First-principles data

r2SCAN predicts that the 193Ir Mössbauer spectrum of Ti5MoIr6 in Immm has a mean isomer shift δ with respect to metallic iridium of 1.20 mm/s.
r2SCAN gives tetragonal Rh4AgIn5 in P4/mmm an In 5p orbital occupancy per atom of 2.1 and an occupied In 5p band centre relative to EF of -4.17 eV.
r2SCAN+rVV10 predicts that CsRbCaBr4 in I4mm has a Bader volume averaged over Cs sites of 40.4 Å3, a Bader volume averaged over Rb sites of 31.7 Å3, a Bader volume averaged over Ca sites of 13.0 Å3 and a Bader volume averaged over Br sites of 43.8 Å3.
r2SCAN predicts that monoclinic Na2RuO3 in C2/c has a computed minimum direct energy gap of 0.69 eV.
r2SCAN predicts that tetragonal Sc2Cu2Ag in P4/mbm has a resistivity–mean free path product along the worst axis of 16.4 ×10⁻¹⁶ Ω m².
HSE06 gives orthorhombic HfSe5 in Cmcm a computed bandgap of 0.00 eV.
r2SCAN gives tetragonal SrAgGa3 in I4mm a volume-normalized absorption cross section of a small nanosphere in water (400–700 nm) of 17 μm²/μm³ and a volume-normalized absorption cross section of a small nanosphere in water (700–1350 nm) of 5.4 μm²/μm³.
r2SCAN gives Sr2Ag4In3Ga in P-4m2 an Ag–In nearest-neighbor distance of 2.75 Å, an Ag–Ga nearest-neighbor distance of 2.76 Å and a Sr–Ag nearest-neighbor distance of 3.50 Å.
r2SCAN gives monoclinic Na3WN3 in Cc a CBM effective mass of 0.83 m_e.
r2SCAN+U predicts that Sr2PuHfO6 in C2/m has a Hf–O nearest-neighbor distance of 2.08 Å, a Pu–O nearest-neighbor distance of 2.22 Å and a Sr–O nearest-neighbor distance of 2.52 Å.
r2SCAN predicts that tetragonal ZrNi2Sn2 in P4/nmm has a volume-normalized absorption cross section of a small nanosphere in water (400–700 nm) of 14 μm²/μm³ and a volume-normalized absorption cross section of a small nanosphere in water (700–1350 nm) of 5.7 μm²/μm³.
r2SCAN+rVV10 gives C8H14Cl2N2O2Pd in P-1 a m*_DOS (electrons) of 10 m_e, an effective conduction band density of states (300 K) of 8.5e+20 per cm³, an E_CB2 − E_CB1 of 0.00 eV, a mh of 37 m_e, a hole DOS effective mass of 15 m_e and a valence band effective density of states Nv at room temperature of 1.4e+21 per cm³.